Simulation summary

1. pristine RuAl(110), surface Ru atom (bonded to 6 Al and 4 Ru, and to N and Sn of the adsorbate; 0.2 Å above the adsorbate-free surface's top heavy atom; one of 2 alike) beside intact adsorbed Sn(NMe2)4, coverage 1.00 per nm²: PBEsol ΔSCF on r2SCAN+rVV10 geometries (remark: its lab check passed, but had no case like this; partly dissociated, with a bond stretched by over 18%; at best metastable, as a reacted form is lower) ΔBE(Ru 3d5/2) vs. the substrate peak 0.43 eV
2. gas-phase reaction Ge(OiPr)4 + H2S → Ge(OiPr)3(SH) + iPrOH: PBE0-D3(BJ) size of the imaginary frequency along the reaction coordinate at the transition state 387 cm⁻¹, length of the S-H bond being cleaved at the first-order saddle point 1.703 Å, length of the Ge-O bond being cleaved at the first-order saddle point 1.870 Å, length of the incipient O-H bond at the first-order saddle point 1.133 Å, length of the incipient Ge-S bond at the first-order saddle point 2.906 Å
3. the gas-phase reaction AlMe2(OtBu) → AlMe2(OH) + Me2C=CH2: transition-state theory on ωB97M-V//PBE0-D3(BJ) (remark: not checked against measurements) log10 of the high-pressure-limit rate constant in s⁻¹ at 200 °C -14.7, log10 of the high-pressure-limit rate constant in s⁻¹ at 300 °C -9.7, log10 of the high-pressure-limit rate constant in s⁻¹ at 400 °C -6.2
4. monoclinic zirconium dioxide (space group P2$_{1}$/c), technetium-on-zirconium substitution, in its lowest form at each charge: HSE06 (remark: the supercell may bias an open shell's anisotropy; not checked against measurements) strain derivative of the defect formation energy, dE_f/dε, for biaxial tension in the (001) plane, q = -1, E$_{F}$ at the VBM 5 meV/%, strain coefficient of the formation energy for uniaxial stress along [100], tension positive, charge state q = -1, E$_{F}$ = VBM -45 meV/%